* monoclinic Sr5P8 (C2/m, #12): DFT (r2SCAN) r2SCAN Boltzmann-transport lattice thermal conductivity κ_l along the best-conducting direction at 600 K 1.24 W m⁻¹ K⁻¹
* orthorhombic Hf6Zr3N (Cmc2_1, #36), (0 0 1) slab: DFT (r2SCAN) surface energy 2.03 J m⁻²
* LuVO3 perovskite, double counting: following, kelvin: 600: r²SCAN+DMFT at 600 K magnetic-ion share of the DMFT DOS at the gap edge where that share is smaller (0 if gapless or if a wide band sets the gap) 84 %
* trigonal Mn3Nb6O11 (P-3m1, #164): r²SCAN+U (remark: the magnetic order is undecided) magnetic moment 0.00 μB per atom